r2SCAN run on SrAgNiAs2 [I-4m2], P substituting for As, under +2% of biaxial strain in the (001) plane, 10% P finished: density of states N(E) averaged over approximately EF ± 0.4 eV = 0.382 states/eV per atom
PBEsol run on MoVN₂ [P3̄m1, No. 164], neutral molybdenum on the vanadium site, 36-atom cell finished: density of states N(E) averaged over approximately EF ± 0.4 eV = 0.460 states/eV per atom
WC run on YMg₄Ca [P6̄m2, No. 187] finished: density of states N(E) averaged over approximately EF ± 0.4 eV = 0.827 states/eV per atom
WC run on NiAs-type titanium monosulphide finished: density of states N(E) averaged over approximately EF ± 0.4 eV = 0.639 states/eV per atom
PBE run on NbTiSi₂ [Immm, No. 71], hafnium incorporated on the niobium sublattice, 1 in 8 finished: density of states N(E) averaged over approximately EF ± 0.4 eV = 0.542 states/eV per atom
rVV10 run on AlSc₃N [Pm3̄m, No. 221], neutral nitrogen vacancy, 40-atom cell finished: density of states N(E) averaged over approximately EF ± 0.4 eV = 0.538 states/eV per atom
PBEsol run on NbC [I4/mmm], S substituting for C, under +1.6% of biaxial strain in the (001) plane, 6.25% S finished: density of states N(E) averaged over approximately EF ± 0.4 eV = 0.338 states/eV per atom
r2SCAN run on copper(II) metasilicate [Cm, No. 8] finished: density of states N(E) averaged over approximately EF ± 0.4 eV = 0.237 states/eV per atom, near-EF spin polarization = -84.09 %, largest atomic spin magnetic moment = 0.649 Bohr magnetons
WC run on Co₉Nb₂Ti [Cmmm, No. 65] finished: density of states N(E) averaged over approximately EF ± 0.4 eV = 1.205 states/eV per atom, largest atomic spin magnetic moment = 0.000 Bohr magnetons
r2SCAN run on Bi₂Se [P3̄m1, No. 164] (remark: doubtful) finished: density of states N(E) averaged over approximately EF ± 0.4 eV = 0.540 states/eV per atom
TPSS run on ZnMg₂Si₂GeP₆ [Cm, No. 8] (remark: doubtful: the average over energy may be far from the value at the Fermi level itself, and can even change the other way) finished: density of states N(E) averaged over approximately EF ± 0.4 eV = 0.196 states/eV per atom
WC run on Co₂Mn [P3̄m1, No. 164], nickel incorporated on the manganese sublattice, 1 in 9 finished: density of states N(E) averaged over approximately EF ± 0.4 eV = 1.538 states/eV per atom
r2SCAN run on IrLaGe₃ [I4mm, No. 107], gallium incorporated on the germanium sublattice (4-fold site), 6.67% Ga finished: density of states N(E) averaged over approximately EF ± 0.4 eV = 0.293 states/eV per atom
LAK run on Ta2NbPC2 [Pm] finished: density of states N(E) averaged over approximately EF ± 0.4 eV = 0.488 states/eV per atom
RPBE run on In₃NPAs [P3m1, No. 156], tellurium incorporated on the arsenic sublattice, 1 in 9 finished: density of states N(E) averaged over approximately EF ± 0.4 eV = 0.091 states/eV per atom
LDA run on TaWSeTe₃ [P3m1, No. 156], indium incorporated on the tungsten sublattice, 1 in 4 finished: density of states N(E) averaged over approximately EF ± 0.4 eV = 0.664 states/eV per atom
r2SCAN+SOC run on α-ThSi2-type lanthanum disilicide, neutral silicon vacancy, 30-atom cell finished: density of states N(E) averaged over approximately EF ± 0.4 eV = 0.407 states/eV per atom
PBEsol run on NbWTi₂Si₄ [Pmm2, No. 25] finished: density of states N(E) averaged over approximately EF ± 0.4 eV = 0.518 states/eV per atom
rev-vdW-DF2 run on TaHfSe₄ [P3̄m1, No. 164], neutral hafnium vacancy, 24-atom cell finished: density of states N(E) averaged over approximately EF ± 0.4 eV = 0.607 states/eV per atom
PBE run on PtNiGe [I-4m2] finished: density of states N(E) averaged over approximately EF ± 0.4 eV = 0.374 states/eV per atom
PBE run on rock-salt zirconium(III) nitride, oxygen incorporated on the nitrogen sublattice, 1 in 16 finished: density of states N(E) averaged over approximately EF ± 0.4 eV = 0.315 states/eV per atom
PBEsol run on C54 titanium disilicide [Fddd, No. 70], molybdenum incorporated on the titanium sublattice, 1 in 12 finished: density of states N(E) averaged over approximately EF ± 0.4 eV = 0.323 states/eV per atom
LDA run on TiHfTe₄ [P3̄m1, No. 164], neutral tellurium vacancy (next to 3 Hf), 24-atom cell finished: density of states N(E) averaged over approximately EF ± 0.4 eV = 0.538 states/eV per atom
PBEsol run on GaIn₂SbAs₂ [P3m1, No. 156] finished: density of states N(E) averaged over approximately EF ± 0.4 eV = 0.090 states/eV per atom